Crystal; Symmetry; Method; Remark; ΔH_f [eV atom⁻¹]
manganese vanadium fluoride MnVF₅; C2/c, monoclinic; PBE+U; -; -3.12
titanium zinc tin carbide Ti₄ZnSnC₂; P-6m2, hexagonal; GGA-PBE; -; -0.67
Hf2ZrSiO8; P-4m2; GGA-PBEsol; -; -3.12
cesium thallium niobium bromide Cs₄TlNbBr₁₂; R-3m, rhombohedral; SevenNet-l3i5 (machine-learned potential); -; -1.34
ZrTiSiGe; Pm; MS2; doubtful: it includes the strain energy of another functional's geometry; -0.53
titanium niobium oxide TiNbO₄; P-42₁m, tetragonal; GGA-PBE; -; -2.77
InGa3N3As; Cm; GGA-PBEsol; -; -0.14
B₂CTe; P3m1, trigonal; MACE-MPA-0 (machine-learned potential); doubtful: it includes the strain energy of another functional's geometry; 0.73
Al2SbAs; R3m; MS2; doubtful: it includes the strain energy of another functional's geometry; -0.37
indium gallium selenide InGaSe₃; R32, rhombohedral; GGA-PBEsol; doubtful: it includes the strain energy of another functional's geometry; -0.42
ordered Sc₀.₅In₀.₅N; C2/m, monoclinic; TPSS; doubtful: it includes the strain energy of another functional's geometry; -0.85
lead chromium silicide PbCrSi; C2, monoclinic; LDA; doubtful: it includes the strain energy of another functional's geometry; 0.36
Nb-W compound NbW; Pm-3m, cubic; GGA-PBE; -; -0.04
zirconium diphosphide; Pnma, orthorhombic; r²SCAN; doubtful: it includes the strain energy of another functional's geometry; -1.07
barium bismuth lead sulfide Ba₂BiPbS₆; C2/m, monoclinic; GGA-PBEsol; -; -0.97
ordered HgS₀.₅Te₀.₅; P4/mmm, tetragonal; GGA-PBEsol; -; -0.01